Simulation summary

LiNaNH [No. 62] by r²SCAN => effective mass of electrons 0.38 mₑ
GdPoAt [Pmmn] by r²SCAN+rVV10 => effective mass of electrons 1.20 mₑ